Simulation summary

gas-phase ion-pair formation e⁻ + V(NMe2)2 → V(NMe2)⁻ + NMe2⁺ (rearranged) + e⁻ by ωB97M-V//ωB97X-D3(BJ) (remark: not checked against measurements) => thermodynamic energy threshold E_thr at 0 K 8.26 eV
Co in Fm-3m, cubic, interstitial Ar, ferromagnetic, 1 bar of Ar gas, solid solution only (no compound) by PBEsol on rescaled RPBE geometries (remark: not checked against measurements; the small cell strains the interstitial, raising its energy) => log10 of the argon solubility (atoms per host atom) at 100 °C -151.7, log10 of the argon solubility (atoms per host atom) at 400 °C -87.2, log10 of the argon solubility (atoms per host atom) at 800 °C -57.0
outward O diffusion at Cu(100), 3 O* per cell, areal density 5.1 nm⁻², weakest-binding O emerging from its minimum-energy site ≤ 2.15 Å deep to its minimum-energy surface site, other O* staying adsorbed by BEEF-vdW on rescaled rev-vdW-DF2 geometries (remark: not checked against measurements) => ZPE-uncorrected overall barrier 0.41 eV
AlN, layered hexagonal, buckling suppressed by constraint, cation-site dopants Ca (16.7%) and Zr (16.7%), Al32Ca8Zr8N48 SQS supercell, one configuration, coherent with wurtzite (0001) at +2% biaxial strain by r²SCAN+rVV10 => volume per cation 22.47 Å3, c/a ratio 1.354, average in-plane stress (positive = tensile, negative = compressive) -12.3 GPa